Relaxed structures from a DFT study of Ru at the coincidence interface of Cu(111) with Ta-terminated rock-salt TaN(111)

They can include metastable forms and reference structures, such as a clean host or a free molecule. Learned potentials proposed many of the starting structures, and made any amorphous part.

A periodic cell (Cu90N27RuTa36), relaxed in r2SCAN with the first 31 atoms held:
154
Lattice="8.849 2.1896 0 -6.3207 6.5687 0 -0.1344 -0.0832 24.7872" pbc="T T T"
N 7.215 2.768 20.003
N 2.068 4.055 20.027
N 5.17 4.877 20.002
N -0.067 6.263 20.035
N 3.069 7.155 19.972
N 1.239 1.227 20.11
N 4.241 1.917 20.127
N -2.952 5.534 20.111
N -0.879 3.367 20.163
Ta 1.726 5.855 21.244
Ta 2.958 0.715 21.276
Ta 5.993 1.456 21.348
Ta 3.802 3.659 21.331
Ta 0.859 2.966 21.392
Ta -4.254 4.325 21.374
Ta -1.238 5.134 21.383
Ta -6.3 6.526 21.372
Ta -2.135 2.138 21.494
Cu 2.815 2.217 23.488
Cu 1.881 4.418 23.471
Cu -4.516 6.466 23.514
Cu 0.386 6.465 23.469
Cu 2.893 6.743 23.49
Cu -1.986 6.762 23.5
Cu 0.352 1.827 23.629
Cu 7.64 2.165 23.6
Cu 5.226 2.514 23.591
Cu -0.539 4.129 23.614
Cu -2.955 4.54 23.603
Cu 4.375 4.782 23.573
Cu -2.065 2.259 23.967
Cu 3.169 3.804 0.808
Cu -0.675 5.933 0.818
Cu -5.772 6.011 0.815
Cu 1.854 5.975 0.798
Cu 1.879 1.567 0.889
Cu 4.351 1.603 0.883
Cu 0.677 3.718 0.905
Cu -3.175 6.014 0.887
Cu 4.408 6.079 0.873
Cu 0.491 8.133 0.897
Cu -0.67 1.551 1.037
Cu -1.893 3.827 1.033
Cu 5.603 3.809 1.019
Cu -4.468 5.282 2.945
Cu 0.599 5.256 2.906
Cu 3.123 5.261 2.892
Cu 1.855 7.445 2.901
Cu 0.622 0.867 2.992
Cu 3.126 0.88 2.996
Cu 6.9 3.047 3.008
Cu -0.643 3.068 3.01
Cu 1.889 3.059 2.961
Cu 4.366 3.054 2.99
Cu -1.934 5.287 2.994
Cu 5.637 5.279 3
Cu -0.69 7.428 2.961
Cu -1.935 2.345 5.028
Cu 0.617 2.34 5.042
Cu 5.641 2.329 5.042
Cu 8.188 2.329 5.015
Cu -0.657 4.546 5.023
Cu 1.868 4.539 4.991
Cu 4.37 4.537 5.016
Cu -3.204 4.551 5.036
Cu 0.601 6.715 4.992
Cu 3.119 6.723 4.984
Cu 3.126 2.34 5.083
Cu -4.452 6.722 5.071
Cu -1.934 6.727 5.08
Cu -0.662 1.605 7.047
Cu -1.928 3.83 7.055
Cu 0.627 3.827 7.062
Cu 3.107 3.819 7.119
Cu 5.622 3.816 7.054
Cu -5.724 5.981 7.1
Cu -0.645 6.011 7.108
Cu 1.866 6 7.076
Cu 4.36 6.012 7.066
Cu 0.601 8.16 7.061
Cu 1.864 1.616 7.163
Cu 4.394 1.619 7.167
Cu -3.195 5.997 7.159
Cu 6.875 3.048 9.014
Cu -0.618 3.083 9.016
Cu 5.626 5.337 9.046
Cu 0.561 0.82 9.162
Cu 1.82 3.071 9.248
Cu 4.324 3.132 9.187
Cu -4.443 5.257 9.231
Cu -1.835 5.31 9.171
Cu 0.646 5.279 9.185
Cu 3.111 5.301 9.196
Cu 1.854 7.434 9.182
Cu -0.637 7.501 9.242
Cu 3.131 0.883 9.254
Cu -1.921 2.353 10.838
Cu 7.801 2.26 11.225
Cu -0.348 4.277 11.235
Cu 0.451 2.019 11.265
Cu 5.432 2.621 11.3
Cu 4.46 4.817 11.252
Cu -4.448 6.665 11.309
Cu 2.974 2.366 11.351
Cu 2.021 4.548 11.383
Ru -2.85 4.633 11.422
Cu 0.543 6.599 11.386
Cu -1.834 6.928 11.35
Cu 3.044 6.852 11.371
Ta -2.003 2.353 13.31
Ta 0.18 0.169 13.464
Ta 3.089 0.87 13.529
Ta 5.987 1.532 13.547
Ta 1.015 3.061 13.524
Ta 3.9 3.698 13.529
Ta -4.126 4.475 13.475
Ta -1.165 5.266 13.489
Ta 1.79 5.936 13.683
N -0.359 1.838 14.731
N 5.674 3.335 14.692
N -2.413 3.977 14.747
N 1.438 7.794 14.714
N 3.603 5.449 14.833
N -4.496 6.181 14.779
N 2.622 2.485 14.935
N 0.373 4.615 14.882
N -1.629 6.884 14.934
Ta 2.198 4.306 15.977
Ta 0.21 6.461 15.988
Ta 1.214 1.183 16.157
Ta 4.46 2.148 16.173
Ta 7.257 2.797 16.152
Ta -0.89 3.362 16.194
Ta 5.255 4.933 16.163
Ta -2.963 5.564 16.195
Ta 3.054 7.19 16.15
N 3.075 0.867 17.178
N -1.112 5.266 17.249
N 1.006 3.028 17.274
N 3.752 3.796 17.416
N 1.736 5.871 17.485
N -0.279 7.957 17.472
N -0.023 -0.02 17.624
N -4.239 4.335 17.587
N -2.1 2.142 17.684
Ta -0.268 1.849 18.723
Ta 2.564 2.362 18.7
Ta 5.39 3.082 18.695
Ta -2.37 4.006 18.709
Ta 0.344 4.543 18.696
Ta -4.462 6.221 18.67
Ta -1.756 6.801 18.695
Ta 3.376 5.317 18.878
Ta 1.25 7.528 18.903

A periodic cell (Cu90N27RuTa36), relaxed in r2SCAN with the first 31 atoms held:
154
Lattice="8.849 2.1896 0 -6.3207 6.5687 0 -0.1344 -0.0832 24.7872" pbc="T T T"
N 7.215 2.768 20.003
N 2.068 4.055 20.027
N 5.17 4.877 20.002
N -0.067 6.263 20.035
N 3.069 7.155 19.972
N 1.239 1.227 20.11
N 4.241 1.917 20.127
N -2.952 5.534 20.111
N -0.879 3.367 20.163
Ta 1.726 5.855 21.244
Ta 2.958 0.715 21.276
Ta 5.993 1.456 21.348
Ta 3.802 3.659 21.331
Ta 0.859 2.966 21.392
Ta -4.254 4.325 21.374
Ta -1.238 5.134 21.383
Ta -6.3 6.526 21.372
Ta -2.135 2.138 21.494
Cu 2.815 2.217 23.488
Cu 1.881 4.418 23.471
Cu -4.516 6.466 23.514
Cu 0.386 6.465 23.469
Cu 2.893 6.743 23.49
Cu -1.986 6.762 23.5
Cu 0.352 1.827 23.629
Cu 7.64 2.165 23.6
Cu 5.226 2.514 23.591
Cu -0.539 4.129 23.614
Cu -2.955 4.54 23.603
Cu 4.375 4.782 23.573
Cu -2.065 2.259 23.967
Cu 3.166 3.784 0.806
Cu -0.68 5.912 0.817
Cu 1.85 5.952 0.797
Cu 3.076 8.179 0.819
Cu 1.877 1.545 0.889
Cu 4.348 1.583 0.88
Cu 0.674 3.693 0.901
Cu -3.18 5.991 0.888
Cu 4.403 6.057 0.879
Cu 0.489 8.11 0.891
Cu -0.675 1.527 1.031
Cu -1.898 3.808 1.035
Cu 5.603 3.788 1.017
Cu 0.591 5.217 2.904
Cu 3.115 5.224 2.893
Cu 1.849 7.406 2.898
Cu 0.614 0.831 2.989
Cu 3.12 0.841 2.992
Cu -0.649 3.031 3.006
Cu 1.882 3.023 2.959
Cu 4.36 3.019 2.985
Cu 6.896 3.008 3.002
Cu -4.475 5.245 2.951
Cu -1.942 5.248 2.998
Cu 5.632 5.242 3.002
Cu -0.694 7.391 2.955
Cu -1.94 2.292 5.024
Cu 0.606 2.29 5.041
Cu 5.632 2.279 5.033
Cu 8.18 2.275 5.013
Cu -3.215 4.498 5.041
Cu -0.667 4.493 5.022
Cu 1.857 4.487 4.992
Cu 4.359 4.488 5.014
Cu 0.592 6.66 4.988
Cu 3.107 6.672 4.988
Cu 3.115 2.287 5.072
Cu -4.466 6.671 5.071
Cu -1.941 6.675 5.071
Cu -0.669 1.534 7.049
Cu 5.614 3.751 7.041
Cu 0.586 8.088 7.049
Cu 4.38 1.552 7.15
Cu -1.933 3.764 7.052
Cu 0.611 3.76 7.067
Cu 3.093 3.754 7.11
Cu -5.737 5.915 7.109
Cu -3.205 5.939 7.148
Cu -0.658 5.943 7.105
Cu 1.853 5.931 7.085
Cu 4.346 5.949 7.069
Cu 1.849 1.551 7.158
Cu -0.632 2.996 9.032
Cu 6.859 2.958 9.003
Cu 5.626 5.249 9.026
Cu 0.554 0.743 9.184
Cu 3.119 0.821 9.249
Cu 1.813 2.992 9.229
Cu 4.32 3.056 9.155
Cu -4.449 5.185 9.219
Cu -1.861 5.225 9.166
Cu 0.619 5.193 9.189
Cu 3.1 5.22 9.213
Cu -0.672 7.408 9.226
Cu 1.829 7.357 9.184
Cu -1.943 2.229 10.849
Cu 7.843 2.208 11.226
Cu 5.437 2.455 11.236
Cu -0.513 4.241 11.245
Cu -2.924 4.482 11.209
Cu 4.502 4.673 11.223
Cu 0.477 2.026 11.276
Cu 1.913 4.437 11.344
Cu -4.395 6.619 11.325
Cu 2.998 2.307 11.352
Cu 0.469 6.553 11.351
Cu -1.905 6.734 11.373
Ru 3.079 6.732 11.508
Ta -1.926 2.376 13.322
Ta 0.231 0.213 13.457
Ta 5.983 1.52 13.537
Ta 3.888 3.728 13.511
Ta -4.084 4.557 13.451
Ta -1.14 5.265 13.536
Ta 3.099 0.89 13.575
Ta 1.022 3.081 13.553
Ta 1.823 5.964 13.588
N 5.695 3.358 14.635
N 3.633 5.5 14.732
N 1.454 7.79 14.651
N -0.347 1.841 14.776
N -2.394 3.974 14.782
N -4.502 6.176 14.833
N 0.429 4.657 14.945
N 2.626 2.511 14.958
N -1.611 6.888 14.956
Ta 2.285 4.346 16.033
Ta 0.232 6.522 16.046
Ta 4.481 2.171 16.132
Ta 7.24 2.757 16.124
Ta 5.205 4.918 16.135
Ta 2.987 7.12 16.121
Ta 1.241 1.2 16.195
Ta -0.872 3.38 16.211
Ta -2.931 5.572 16.223
N 3.109 0.885 17.198
N 1.018 3.052 17.274
N -1.091 5.274 17.269
N 3.769 3.76 17.466
N 1.724 5.865 17.537
N -0.315 7.985 17.516
N -0.019 -0.034 17.598
N -2.103 2.136 17.645
N -4.254 4.346 17.562
Ta -0.274 1.837 18.709
Ta 2.537 2.35 18.708
Ta 5.403 3.103 18.728
Ta -2.383 3.998 18.689
Ta 0.344 4.536 18.713
Ta -4.469 6.219 18.666
Ta -1.763 6.788 18.71
Ta 3.38 5.328 18.885
Ta 1.255 7.531 18.906

A periodic cell (Cu90N27RuTa36), relaxed in r2SCAN with the first 31 atoms held:
154
Lattice="8.849 2.1896 0 -6.3207 6.5687 0 -0.1344 -0.0832 24.7872" pbc="T T T"
N 7.215 2.768 20.003
N 2.068 4.055 20.027
N 5.17 4.877 20.002
N -0.067 6.263 20.035
N 3.069 7.155 19.972
N 1.239 1.227 20.11
N 4.241 1.917 20.127
N -2.952 5.534 20.111
N -0.879 3.367 20.163
Ta 1.726 5.855 21.244
Ta 2.958 0.715 21.276
Ta 5.993 1.456 21.348
Ta 3.802 3.659 21.331
Ta 0.859 2.966 21.392
Ta -4.254 4.325 21.374
Ta -1.238 5.134 21.383
Ta -6.3 6.526 21.372
Ta -2.135 2.138 21.494
Cu 2.815 2.217 23.488
Cu 1.881 4.418 23.471
Cu -4.516 6.466 23.514
Cu 0.386 6.465 23.469
Cu 2.893 6.743 23.49
Cu -1.986 6.762 23.5
Cu 0.352 1.827 23.629
Cu 7.64 2.165 23.6
Cu 5.226 2.514 23.591
Cu -0.539 4.129 23.614
Cu -2.955 4.54 23.603
Cu 4.375 4.782 23.573
Cu -2.065 2.259 23.967
Cu 3.007 3.767 0.829
Cu -0.821 5.882 0.802
Cu 1.705 5.936 0.801
Cu 2.94 8.166 0.823
Cu 1.737 1.533 0.91
Cu 4.196 1.568 0.857
Cu 0.513 3.671 0.946
Cu -3.324 5.963 0.901
Cu 4.239 6.031 0.887
Cu 0.336 8.1 0.851
Cu 5.453 3.785 0.986
Cu -0.812 1.503 1.055
Cu -2.062 3.779 1.056
Cu -4.719 5.223 2.946
Cu 0.347 5.197 2.924
Cu 2.862 5.2 2.909
Cu -0.934 7.372 2.923
Cu 1.598 7.396 2.885
Cu 0.372 0.81 3.023
Cu 2.881 0.82 2.994
Cu -0.894 3.002 3.048
Cu 1.634 2.994 3.004
Cu 4.116 2.994 2.965
Cu 6.646 2.991 2.989
Cu -2.178 5.222 3.007
Cu 5.383 5.21 3.001
Cu 5.298 2.252 5.022
Cu 7.829 2.262 5.017
Cu 4.027 4.446 5.012
Cu 6.572 4.443 5.047
Cu -3.544 4.464 5.022
Cu 1.512 4.453 5.03
Cu 0.25 6.647 4.986
Cu 2.764 6.652 4.967
Cu 0.263 2.259 5.108
Cu 2.779 2.256 5.09
Cu -0.998 4.459 5.059
Cu -4.8 6.647 5.068
Cu -2.271 6.655 5.058
Cu 3.924 5.915 7.017
Cu -1.103 1.5 7.132
Cu -2.357 3.7 7.065
Cu 2.676 3.712 7.133
Cu 5.209 3.688 7.071
Cu -3.62 5.914 7.094
Cu -1.08 5.912 7.094
Cu 1.404 5.912 7.064
Cu 0.159 8.085 7.088
Cu 2.66 8.101 7.063
Cu 1.429 1.516 7.198
Cu 3.963 1.532 7.154
Cu 0.16 3.71 7.165
Cu 5.082 5.149 9.006
Cu -5.014 5.221 9.044
Cu -2.393 5.142 9.072
Cu 2.532 5.22 9.117
Cu 2.687 0.808 9.244
Cu -1.242 2.88 9.199
Cu 6.354 2.925 9.182
Cu 3.837 3.027 9.245
Cu 0.046 5.146 9.232
Cu -1.158 7.327 9.197
Cu 1.321 7.351 9.188
Cu 0.077 0.745 9.256
Cu 1.305 2.974 9.274
Cu -3.792 4.425 10.866
Cu 4.842 2.024 11.303
Cu 7.437 2.282 11.329
Cu -1.362 4.141 11.281
Cu 3.432 4.742 11.257
Cu -2.336 6.356 11.298
Cu -4.748 6.68 11.297
Cu 2.603 6.972 11.322
Cu -0.033 2.088 11.355
Cu 2.484 2.388 11.382
Ru 5.846 4.29 11.359
Cu 1.077 4.45 11.389
Cu 0.089 6.599 11.369
Ta -4.018 4.595 13.328
Ta -1.819 2.331 13.423
Ta 0.214 0.157 13.483
Ta 3.151 0.879 13.528
Ta 3.984 3.672 13.47
Ta 6.088 1.579 13.559
Ta 1.065 3.034 13.579
Ta -1.016 5.287 13.561
Ta 1.871 5.929 13.618
N 3.722 5.487 14.615
N 5.707 3.365 14.683
N -2.361 4.001 14.726
N -4.45 6.176 14.783
N 1.52 7.758 14.774
N -0.235 1.784 14.86
N 2.687 2.496 14.949
N 0.502 4.612 14.948
N -1.577 6.899 14.93
Ta 2.359 4.357 16.009
Ta 0.245 6.465 15.996
Ta 5.22 4.96 16.13
Ta 3.129 7.071 16.119
Ta 1.326 1.192 16.23
Ta 4.511 2.157 16.157
Ta 7.242 2.803 16.172
Ta -0.827 3.365 16.229
Ta -2.935 5.523 16.176
N 3.169 0.84 17.202
N 1.067 3.059 17.261
N -1.086 5.265 17.257
N 3.801 3.761 17.478
N 1.752 5.873 17.509
N -0.262 7.946 17.478
N -4.199 4.343 17.633
N -6.324 6.515 17.553
N -2.112 2.166 17.668
Ta -0.264 1.834 18.701
Ta 2.554 2.34 18.706
Ta 5.438 3.07 18.714
Ta -2.35 4.012 18.714
Ta 0.37 4.533 18.703
Ta -4.465 6.232 18.665
Ta -1.731 6.789 18.709
Ta 3.387 5.324 18.896
Ta 1.262 7.532 18.9

A slab (Cu91N27RuTa36), relaxed in r2SCAN with the first 31 atoms held:
155
Lattice="8.849 2.1896 0 -6.3207 6.5687 0 0 0 35.55" pbc="T T F"
N 3.069 7.155 13.028
N 7.215 2.768 13.059
N 2.068 4.055 13.083
N 5.17 4.877 13.058
N -0.067 6.263 13.091
N 1.239 1.227 13.166
N 4.241 1.917 13.184
N -0.879 3.367 13.219
N -2.952 5.534 13.167
Ta 1.726 5.855 14.301
Ta -3.363 7.284 14.332
Ta 0.859 2.966 14.448
Ta 3.802 3.659 14.387
Ta -1.238 5.134 14.439
Ta 4.595 6.515 14.43
Ta -0.328 8.025 14.405
Ta 2.549 8.716 14.428
Ta 6.714 4.328 14.551
Cu 2.815 2.217 16.544
Cu 1.881 4.418 16.527
Cu 0.386 6.465 16.525
Cu 2.893 6.743 16.546
Cu 5.226 2.514 16.648
Cu 4.375 4.782 16.629
Cu -4.516 6.466 16.57
Cu -1.986 6.762 16.557
Cu 0.352 1.827 16.685
Cu 7.64 2.165 16.657
Cu -0.539 4.129 16.67
Cu -2.955 4.54 16.66
Cu -2.065 2.259 17.023
Ru -0.831 3.429 4.721
Ta -2.049 2.245 6.47
Ta 0.925 3.018 6.45
Ta -1.165 5.184 6.46
Ta 3.051 0.826 6.617
Ta 5.917 1.494 6.589
Ta 3.833 3.672 6.592
Ta -4.183 4.48 6.637
Ta -6.212 6.591 6.651
Ta 1.774 5.916 6.823
N -0.367 1.816 7.781
N 5.549 3.225 7.836
N -2.425 3.945 7.804
N 0.299 4.502 7.893
N 3.674 5.348 7.921
N -4.498 6.183 7.929
N 1.271 7.828 7.906
N 2.63 2.451 7.972
N -1.653 6.9 7.977
Ta 2.155 4.284 8.994
Ta 0.167 6.362 8.999
Ta 2.991 7.088 9.061
Ta 1.183 1.248 9.224
Ta -0.893 3.347 9.247
Ta 4.401 2.111 9.288
Ta 7.223 2.859 9.261
Ta 5.259 4.889 9.269
Ta -2.9 5.524 9.266
N 3.026 0.815 10.247
N 1.007 3.048 10.351
N -1.098 5.245 10.356
N 3.728 3.793 10.476
N 1.743 5.88 10.501
N -0.267 7.95 10.492
N 4.571 6.566 10.56
N 2.541 8.684 10.572
N 6.734 4.34 10.812
Ta -4.459 6.227 11.74
Ta -0.27 1.819 11.765
Ta 2.57 2.351 11.759
Ta 5.379 3.07 11.755
Ta -2.393 4.012 11.759
Ta 0.364 4.543 11.767
Ta -1.756 6.821 11.755
Ta 3.383 5.323 11.922
Ta 1.247 7.536 11.939
Cu 1.717 5.873 18.647
Cu 1.741 1.468 18.728
Cu 4.214 1.505 18.72
Cu 3.031 3.705 18.652
Cu -0.814 5.833 18.662
Cu -3.315 5.911 18.729
Cu 4.268 5.973 18.725
Cu 0.358 8.032 18.739
Cu 2.941 8.098 18.665
Cu 0.535 3.618 18.751
Cu -0.81 1.45 18.879
Cu -2.033 3.727 18.881
Cu 5.47 3.708 18.862
Cu 2.981 5.145 20.748
Cu 0.477 0.755 20.833
Cu 2.985 0.766 20.819
Cu 1.742 2.948 20.801
Cu 4.227 2.944 20.828
Cu 0.455 5.145 20.759
Cu -4.607 5.163 20.791
Cu -2.074 5.172 20.839
Cu -0.826 7.32 20.797
Cu 1.717 7.331 20.755
Cu 6.764 2.937 20.858
Cu -0.79 2.956 20.861
Cu 5.5 5.161 20.854
Cu 1.714 4.412 22.845
Cu 0.455 6.6 22.846
Cu 2.98 6.594 22.84
Cu -2.076 2.219 22.9
Cu 0.46 2.216 22.889
Cu 2.976 2.216 22.89
Cu 5.501 2.215 22.886
Cu 8.044 2.21 22.875
Cu -3.342 4.416 22.887
Cu -0.808 4.419 22.881
Cu 4.234 4.409 22.875
Cu -4.598 6.594 22.888
Cu -2.076 6.606 22.893
Cu -0.813 1.486 24.946
Cu -2.077 3.684 24.946
Cu 0.451 3.682 24.934
Cu 2.972 3.683 24.936
Cu 5.501 3.682 24.945
Cu -0.81 5.875 24.937
Cu 1.714 5.871 24.918
Cu 4.24 5.871 24.933
Cu 0.45 8.059 24.934
Cu 2.98 8.053 24.935
Cu 1.714 1.488 24.951
Cu 4.24 1.494 24.954
Cu -3.34 5.871 24.952
Cu 0.448 0.75 27
Cu 2.976 0.754 27.008
Cu -0.815 2.943 26.996
Cu 1.71 2.944 26.998
Cu 4.235 2.947 27.001
Cu 6.766 2.945 26.996
Cu -4.609 5.132 26.999
Cu -2.076 5.136 27.002
Cu 0.45 5.135 26.99
Cu 2.973 5.135 26.99
Cu 5.502 5.136 26.997
Cu -0.815 7.325 26.999
Cu 1.711 7.322 26.99
Cu -2.082 2.213 29.037
Cu 0.447 2.211 29.039
Cu 2.974 2.213 29.044
Cu 5.503 2.215 29.039
Cu 8.031 2.212 29.037
Cu -3.344 4.403 29.04
Cu -0.815 4.402 29.038
Cu 1.711 4.403 29.036
Cu 4.239 4.404 29.038
Cu -4.609 6.59 29.044
Cu -2.079 6.593 29.044
Cu 0.449 6.591 29.036
Cu 2.975 6.591 29.036

A slab (Cu91N27RuTa36), relaxed in r2SCAN with the first 31 atoms held:
155
Lattice="8.849 2.1896 0 -6.3207 6.5687 0 0 0 35.55" pbc="T T F"
N 3.069 7.155 13.028
N 7.215 2.768 13.059
N 2.068 4.055 13.083
N 5.17 4.877 13.058
N -0.067 6.263 13.091
N 1.239 1.227 13.166
N 4.241 1.917 13.184
N -0.879 3.367 13.219
N -2.952 5.534 13.167
Ta 1.726 5.855 14.301
Ta -3.363 7.284 14.332
Ta 0.859 2.966 14.448
Ta 3.802 3.659 14.387
Ta -1.238 5.134 14.439
Ta 4.595 6.515 14.43
Ta -0.328 8.025 14.405
Ta 2.549 8.716 14.428
Ta 6.714 4.328 14.551
Cu 2.815 2.217 16.544
Cu 1.881 4.418 16.527
Cu 0.386 6.465 16.525
Cu 2.893 6.743 16.546
Cu 5.226 2.514 16.648
Cu 4.375 4.782 16.629
Cu -4.516 6.466 16.57
Cu -1.986 6.762 16.557
Cu 0.352 1.827 16.685
Cu 7.64 2.165 16.657
Cu -0.539 4.129 16.67
Cu -2.955 4.54 16.66
Cu -2.065 2.259 17.023
Ru -0.388 1.764 4.726
Ta 0.202 0.15 6.47
Ta -2.006 2.389 6.459
Ta 0.911 2.986 6.522
Ta 3.02 0.858 6.621
Ta 5.876 1.468 6.596
Ta 3.847 3.743 6.649
Ta -4.134 4.522 6.625
Ta -1.185 5.232 6.598
Ta 1.767 5.956 6.791
N 5.638 3.311 7.739
N 1.349 7.894 7.735
N -0.343 1.809 7.883
N -2.445 3.994 7.918
N 3.668 5.455 7.929
N 2.604 2.464 7.983
N 0.322 4.58 7.98
N -4.529 6.171 7.974
N -1.671 6.885 7.964
Ta 2.178 4.292 8.961
Ta 0.167 6.487 9.038
Ta 2.899 7.116 9.091
Ta 4.449 2.15 9.225
Ta 7.2 2.798 9.222
Ta 1.234 1.239 9.31
Ta -0.896 3.374 9.322
Ta 5.246 4.861 9.256
Ta -2.922 5.58 9.334
N 3.09 0.873 10.281
N 1.012 3.079 10.355
N -1.086 5.277 10.37
N 3.714 3.775 10.46
N 1.726 5.856 10.51
N 4.565 6.551 10.538
N -0.311 7.956 10.551
N 2.515 8.693 10.599
N 6.743 4.326 10.776
Ta -4.476 6.207 11.724
Ta -0.279 1.815 11.762
Ta 2.553 2.37 11.764
Ta 5.377 3.094 11.758
Ta -2.408 3.998 11.756
Ta 0.365 4.545 11.777
Ta -1.771 6.805 11.784
Ta 3.393 5.326 11.902
Ta 1.252 7.534 11.951
Cu 1.717 5.873 18.646
Cu 1.74 1.467 18.729
Cu 4.214 1.505 18.72
Cu 3.03 3.704 18.652
Cu -0.814 5.832 18.662
Cu -3.315 5.91 18.729
Cu 4.267 5.973 18.725
Cu 0.358 8.031 18.739
Cu 2.94 8.098 18.665
Cu 0.535 3.617 18.751
Cu -0.81 1.449 18.879
Cu -2.034 3.726 18.881
Cu 5.47 3.708 18.862
Cu 2.98 5.143 20.748
Cu 0.476 0.753 20.833
Cu 2.984 0.764 20.819
Cu 1.741 2.946 20.801
Cu 4.226 2.942 20.827
Cu 0.455 5.143 20.759
Cu -4.607 5.162 20.791
Cu -2.075 5.17 20.839
Cu -0.827 7.317 20.797
Cu 1.717 7.33 20.755
Cu 6.763 2.935 20.857
Cu -0.79 2.954 20.861
Cu 5.499 5.159 20.854
Cu 1.713 4.409 22.845
Cu 0.454 6.597 22.846
Cu 2.979 6.591 22.84
Cu -2.077 2.216 22.899
Cu 0.459 2.213 22.889
Cu 2.975 2.213 22.89
Cu 5.5 2.211 22.886
Cu 8.043 2.206 22.875
Cu -3.344 4.413 22.887
Cu -0.809 4.416 22.881
Cu 4.232 4.405 22.875
Cu -4.6 6.591 22.887
Cu -2.077 6.603 22.893
Cu -0.814 1.482 24.945
Cu -2.079 3.679 24.946
Cu 0.45 3.677 24.934
Cu 2.97 3.678 24.936
Cu 5.5 3.677 24.944
Cu -0.811 5.87 24.937
Cu 1.712 5.866 24.918
Cu 4.238 5.867 24.933
Cu 2.978 8.048 24.935
Cu 0.448 8.054 24.934
Cu 1.712 1.483 24.951
Cu 4.239 1.489 24.954
Cu -3.341 5.867 24.952
Cu 0.446 0.745 27
Cu 2.974 0.749 27.008
Cu -0.817 2.938 26.996
Cu 1.707 2.939 26.998
Cu 4.233 2.941 27.001
Cu 6.764 2.939 26.996
Cu -4.611 5.127 26.999
Cu -2.079 5.131 27.001
Cu 0.448 5.129 26.99
Cu 2.971 5.13 26.99
Cu 5.5 5.131 26.996
Cu -0.817 7.319 26.999
Cu 1.709 7.316 26.99
Cu -2.084 2.207 29.037
Cu 0.444 2.205 29.039
Cu 2.972 2.207 29.044
Cu 5.501 2.208 29.039
Cu 8.029 2.205 29.037
Cu -3.346 4.397 29.04
Cu -0.817 4.396 29.038
Cu 1.709 4.396 29.036
Cu 4.236 4.398 29.038
Cu -4.612 6.584 29.044
Cu -2.081 6.586 29.044
Cu 0.447 6.585 29.036
Cu 2.973 6.585 29.036
